Simulation summary

When Rb4GaI5 (I4) is calculated with SCAN, the reciprocal of the direction-averaged inverse hole effective mass is 2.006 m_e.
When CuAlSTe (I212121) is calculated with SCAN (remark: doubtful), the reciprocal of the direction-averaged inverse hole effective mass is 0.391 m_e.
When monoclinic MnC2N2SeS (Cm) is calculated with rVV10 (remark: not the ground state; doubtful), the reciprocal of the direction-averaged inverse hole effective mass is 3.551 m_e.
We ran WC on Li<sub>3</sub>ClI<sub>2</sub> (Imm2) and found that its reciprocal of the direction-averaged inverse hole effective mass is 1.066 m_e, its VRH shear modulus G is 4.79 GPa, its E<sub>Hill</sub> is 13.26 GPa, its ν<sub>H</sub> is 0.385 and its speed of sound (longitudinal, polycrystalline) is 2.884 km/s.
We ran SCAN on OsTaLiSi (F-43m) and found that its reciprocal of the direction-averaged inverse hole effective mass is 0.482 m_e.
When LiNbPtHg (F-43m) is calculated with DFT (PBEsol), the reciprocal of the direction-averaged inverse hole effective mass is 0.278 m_e, the VRH shear modulus G is 55.49 GPa, the E<sub>Hill</sub> is 149.5 GPa, the elastic stiffness coefficient c<sub>11</sub> is 195.9 GPa and the elastic stiffness coefficient c<sub>12</sub> is 146.4 GPa.
When Cd6HfO8 (Fm-3m) is calculated with r2SCAN+D3(BJ), the reciprocal of the direction-averaged inverse hole effective mass is 0.863 m_e.
We ran DFT (PBEsol) on YSc3InN5 (Imm2) and found that its reciprocal of the direction-averaged inverse hole effective mass is 0.455 m_e, its VRH shear modulus G is 129.9 GPa, its E<sub>Hill</sub> is 318.6 GPa, its ν<sub>H</sub> is 0.226 and its speed of sound (longitudinal, polycrystalline) is 8.082 km/s.
When Al<sub>2</sub>YScN<sub>4</sub> (P2/m) is calculated with r2SCAN meta-GGA, the reciprocal of the direction-averaged inverse hole effective mass is 0.472 m_e.
When Ag<sub>3</sub>K<sub>3</sub>Sb<sub>2</sub> (R-3m) is calculated with OFR2, the reciprocal of the direction-averaged inverse hole effective mass is 0.550 m_e.
When Rb3Na3As2 (R-3m) is calculated with r2SCAN meta-GGA (remark: doubtful), the reciprocal of the direction-averaged inverse hole effective mass is 1.851 m_e.
When Hg2Cd3SSe4 (Imm2) is calculated with r2SCAN meta-GGA (remark: doubtful: the gap is so narrow that the bands may be inverted), the reciprocal of the direction-averaged inverse hole effective mass is 0.104 m_e.
We ran r2SCAN meta-GGA on RbK5P2 (P3m1) (remark: doubtful) and found that its reciprocal of the direction-averaged inverse hole effective mass is 1.787 m_e.
We ran WC on ScInAl2N4 (P2/m) (remark: doubtful) and found that its reciprocal of the direction-averaged inverse hole effective mass is 0.558 m_e.
We ran r2SCAN meta-GGA on Sr<sub>2</sub>BaO<sub>3</sub> (Cmcm) and found that its reciprocal of the direction-averaged inverse hole effective mass is 0.882 m_e, its maximum zone-centre vibrational frequency of the computational cell is 466.1 1/cm and its BaO–SrO mixing energy (P63/mmc endmembers as reference) is 18.67 meV atom⁻¹.
We ran mBEEF on Ag<sub>2</sub>CaTe<sub>2</sub> (P-3m1) and found that its reciprocal of the direction-averaged inverse hole effective mass is 0.289 m_e.
When Ba2HfPtO6 (Fm-3m) is calculated with DFT (PBEsol) (remark: doubtful), the reciprocal of the direction-averaged inverse hole effective mass is 1.921 m_e.
We ran vdW-DF-cx on LuSbO<sub>4</sub> (Cmmm) and found that its reciprocal of the direction-averaged inverse hole effective mass is 2.550 m_e.
We ran r2SCAN+D4 on BiAlF6 (R-3) (remark: doubtful) and found that its reciprocal of the direction-averaged inverse hole effective mass is 4.977 m_e.
We ran TM on CaAg<sub>2</sub>SiTe<sub>4</sub> (I-42m) and found that its reciprocal of the direction-averaged inverse hole effective mass is 0.440 m_e.
We ran HISS on Cu<sub>2</sub>MgGeTe<sub>2</sub>Se<sub>2</sub> (Fmm2) and found that its reciprocal of the direction-averaged inverse hole effective mass is 0.316 m_e and its MgCu<sub>2</sub>GeSe<sub>4</sub>–MgCu<sub>2</sub>GeTe<sub>4</sub> mixing energy (I-42m endmembers as reference) is 19.78 meV atom⁻¹.
We ran PBEsol+D3(BJ) on Ga<sub>2</sub>BP<sub>3</sub> (P3m1) and found that its reciprocal of the direction-averaged inverse hole effective mass is 0.237 m_e.
We ran optB88-vdW on Sr<sub>6</sub>Te<sub>5</sub>Se (C2/m) and found that its reciprocal of the direction-averaged inverse hole effective mass is 0.316 m_e.
We ran rev-vdW-DF2 on RbAlPH (P63mc) and found that its reciprocal of the direction-averaged inverse hole effective mass is 1.594 m_e.